| Compound | Symmetry | System | Method | Remark | Result |
|---|---|---|---|---|---|
| HfTiNbSi6 | Cm | neutral Si vacancy (next to 1 Nb, 5 Si and 4 Ti), 36-atom cell, from the pure elements | PBEsol | - | formation energy 2.47 eV |
| Ir4Mg(110) slab | I4/m | 12.9 Å film | LDA | - | work function 5.13 eV |
| FePd3(100) slab | I4/mmm | 3.8 Å film | r²SCAN+SOC | - | density of states within about 0.2 eV of the Fermi level 0.736 states/eV per atom; largest spin moment on one atom 3.539 μB; largest orbital moment on one atom, in size 0.059 μB |
| GaMn2W(110) slab | P4/mmm | 6.3 Å film | r²SCAN | - | magnetic moment 1.34 μB per atom |
| AlIrNiY2(100) slab | Imm2 | 8.3 Å film | HSE06 | - | density of states within about 0.2 eV of the Fermi level 0.592 states/eV per atom |
| MgNbCo2 | Fm-3m | (110) surface, 4.2 Å film | HISS | - | magnetic moment 0.26 μB per atom |
| Ir3Ti4(010) slab | P-1 | 11.5 Å film | HSE06 | - | calculated band gap 0.00 eV |
| stannite-type CoCu2GeS4 | - | gallium at the germanium position, 1 in 4 | MACE-MPA-0+D3(BJ) (machine-learned potential) | not the ground state | substitution energy -0.78 eV |
| Cr4Mo5 | I4/mmm | neutral molybdenum vacancy (8-fold site), 27-atom cell | OFR2 | - | density of states within about 0.4 eV of the Fermi level 0.809 states/eV per atom |
| HfZr5TiN7 | Cm | B substituting for N (site 6 of 7), 1 in 21 | r²SCAN | - | substitution energy 2.23 eV |
| ScTiPd6 | P4/mmm | neutral Pd-on-Ti antisite, 32-atom cell | r²SCAN+rVV10 | doubtful | density of states within about 0.4 eV of the Fermi level 0.724 states/eV per atom |
| Cu3IrRh3 | P63/m | neutral iridium vacancy, 28-atom cell | PBEsol | - | density of states within about 0.4 eV of the Fermi level 1.078 states/eV per atom |
| Al3C4FeLa4N4 | I-42m | - | HSE06 | - | density of states within about 0.4 eV of the Fermi level 0.134 states/eV per atom; spin polarisation near the Fermi level -51.25 %; largest spin moment on one atom 2.582 μB |
| InGa4N5 | Cm | neutral Ga vacancy (site 3 of 4), 30-atom cell | r²SCAN | - | net spin moment of the cell 3 μB; largest spin moment on one atom 0.623 μB |
| Ir3Mg2Zr(010) slab | Cmmm | 20.1 Å film | r²SCAN+SOC | - | work function 4.48 eV |
| FrGaP | Immm | - | PET-MAD-S 1.6 (machine-learned potential) | - | shear modulus (Hill average) 13.99 GPa; Young's modulus (Hill average) 35.09 GPa; Poisson's ratio (Hill average) 0.254; longitudinal speed of sound in a polycrystal 2.852 km/s; transverse speed of sound in a polycrystal 1.637 km/s; elastic Debye temperature 166.6 K |